Simulation summary

Compound & Symmetry & System & Method & Magnetic moment [μB/atom] \\
\hline
tetragonal La$_3$TiAl$_2$O$_9$ & P4/mmm & - & PBE & 0.04 \\
RuPtPdNi & Pmmm & on the lattice of FePtPdNi & LAK & 1.01 \\
Zn4Co6O13 & Fmm2 & - & PBE+U & 0.00 \\
cubic FeRu & Pm-3m & +2% biaxial strain in the (001) plane & RPBE & 0.00 \\
Li2MnF6 & P42/mnm & -1.6% biaxial strain in the (001) plane & RPBE & 0.33 \\
MnP-type cobalt arsenide & - & -1.5% biaxial strain in the (001) plane & PW91 & 0.14 \\
trigonal HgMnTe$_2$ & P-3m1 & - & HSEsol & 0.78 \\
siderite (ferrous carbonate) & R-3c & spins ferromagnetic & LDA+U & 0.80 \\
trigonal TaReS$_3$Se & P3m1 & - & PBE+rVV10L & 0.05 \\
tetragonal TiCoIrAl & P4mm & - & LDA & 0.03 \\
cubic NiCu & Pm-3m & - & LDA & 0.00 \\
cubic calcium manganate & - & at 7.5 GPa & r2SCAN & 0.00 \\
rhombohedral CrCuO$_2$ & R-3m & at 10 GPa & vdW-DF-cx & 0.75 \\
cubic VCo$_2$Pb & Fm-3m & - & WC & 0.72 \\
VNi$_3$Te$_8$ & - & 2D sheet, +1.5% biaxial strain in its plane & r2SCAN & 0.15 \\
monoclinic Cu$_7$VAs$_4$ & C2/c & - & PBE & 0.00 \\